First-principles data

According to an optimally tuned hybrid (PBE-based), tetragonal Cs2TlSbI6 (I4/m, #87) has a tuned fraction of short-range exact exchange of 44.3 % and a position variance ⟨r²⟩ − ⟨r⟩² of the tuning Wannier function of 2.66 Å².
According to r²SCAN, CsNaO (P21/c) has a cell volume per atom of 23.2 Å³/atom.
According to r²SCAN, tetragonal OsBe2 (I4/mmm, #139) has a mass density of 11.34 g/cc, a formation energy with respect to competing phases of 222 meV/atom, an E_coh per atom of 5.34 eV atom⁻¹ and a DOS(EF) of 0.52 per eV per atom.
At the r2SCAN+rVV10 level, trigonal BaF2 (P-3m1, #164) shows an ε(0) of 9.9. In the lab, BaF2 (fluorite, Fm-3m) shows a static permittivity of 7.33.
According to HSE06+D3, trigonal ThZn2C2 (P-3m1, #164) has an E_f of 0.03 eV atom⁻¹.
According to r²SCAN, L12 NbRu3 has an E_f of -0.15 eV atom⁻¹.
At the HSE level, orthorhombic Ta3Rh3ZnSb2 (Imm2, #44) shows a magnetic moment per atom of 0.00 μB per atom.
At the r²SCAN level, monoclinic La2Ni2I (C2/m, #12) shows an E_f of -0.78 eV atom⁻¹.
At the r²SCAN level, PdTeS (Pca21) shows a mass density of 5.94 g/cc, a formation energy with respect to competing phases of 32 meV/atom and an E_coh per atom of 3.42 eV atom⁻¹.
At the r2SCAN, of the electrons alone, at long wavelengths level, monoclinic NbP5O15 (C2, #5) shows a refractive index n of 1.681 and a birefringence of 0.117.
At the r2SCAN+rVV10 level, cubic antiperovskite K3OBr shows a mass density of 2.59 g/cc, a formation energy with respect to competing phases of 3 meV/atom and an E_coh per atom of 2.94 eV atom⁻¹.
According to r2SCAN+rVV10, cubic MgZrOs2 (Fm-3m, #225) has a flat-surface solar absorptance of 37 %, a −ε′/ε″ (633 nm) of 0.42, a reflectance R at λ = 633 nm of 46 %, a T_vis (daylight, 10 nm thick film) of 39 %, a difference in reflectivity between polarization directions at a wavelength of 633 nm of 0 points and a ⟨ε2^inter⟩ (λ = 800–2500 nm) of 38.1.
According to isotropic Eliashberg theory in r2SCAN, Hf3Zr3RhIn2 (P-62m) has a Tc (isotropic Migdal–Eliashberg) of 5.4 K.
At the GGA-PBEsol level, hexagonal Ti3GeC2 (P6_3/mmc, #194) shows an Allen–Dynes logarithmic average frequency of 31.5 meV and a λ⟨ω²⟩ of 462 meV².
At the GGA-PBEsol level, cubic Li2AuAl (F-43m, #216) shows a room-temperature resistivity of 6.6 micro-ohm cm.
According to HSE, delafossite AgTaN2 has a calculated minimum direct band gap of 2.09 eV.